formula & symmetry & case & theory & result \\
\hline
HfO3Rb2 & C2/m & - & HSE06 & computed direct gap E_g^dir 4.92 eV \\
Ar2F6FeSc & Fm-3m & - & r2SCAN+U & total magnetic moment per atom 0.00 μB per atom \\
hexagonal BCdLiO3 & - & - & r²SCAN & computed band gap 2.73 eV \\
LiYZr2O6 & Pmc21 & - & HSE06 & computed band gap 6.05 eV \\
AsCuLi5Sb & Pmma & - & r²SCAN & total magnetic moment per atom 0.00 μB per atom \\
ILiO4 & I4_1/a & - & r²SCAN & density 4.40 g/cc; cohesive energy 3.02 eV/atom \\
GeHgNa2Te4 & I-42m & - & HSEsol & computed direct gap E_g^dir 0.50 eV; computed band-gap energy (incl. SOC) 0.36 eV; density 5.93 g/cc; formation energy ΔE_cp relative to the most competing phases 26 meV/atom \\
C2ScV & R-3m & no spin & r²SCAN & density 4.77 g/cc; cohesive energy 6.55 eV/atom; density of states at the Fermi level 0.178 per eV per atom \\
BrCl2P & Pnma & - & PBE+D3 & lattice energy 50.3 kJ mol⁻¹ \\
Cl6LiTi2 & P-1 & - & r2SCAN+U+rVV10 & maximum local magnetic moment 1.18 μ_B; saturation magnetisation μ_0M_s 0.18 T; min(E_non-FM) − E_FM 1.9 meV per magnetic atom \\
CsFePdF6 & Pmmm & - & r2SCAN+U & computed direct gap E_g^dir 1.75 eV \\
LaO4SrTi & C2/m & - & r²SCAN & volume 13.8 Å3/atom \\